Computed values

[HSE06] Hg3SiO2F6 (P-3m1): calculated electronic band gap = 3.80 eV
[r²SCAN] FeCa2SrH8 (#164): calculated electronic band gap = 2.34 eV
[HSE06] TiCrLi2O4 (#62): calculated electronic band gap = 1.82 eV
[r2SCAN+U] PuLi2Cs3Br8 (#164): calculated electronic band gap = 1.81 eV
[HSE06] PuTe2 (P4/nmm): calculated electronic band gap = 0.00 eV
[HSE06] HgPbS2 (#166): calculated electronic band gap = 2.11 eV
[HSE06] MoNaFr2Br6 (#225): calculated electronic band gap = 3.09 eV
[HSE06] NiTlS (#14): calculated electronic band gap = 0.35 eV
[HSE06] NpIn2RbI6 (#146): calculated electronic band gap = 2.80 eV
[HSE06] Ga11O15N (#1): calculated electronic band gap = 3.49 eV
[r2SCAN+rVV10] AgNa3Cl6 (#14): calculated electronic band gap = 0.62 eV
[HSE06] (NH4)3Ga2(PO4)3 (C2/c): calculated electronic band gap = 6.24 eV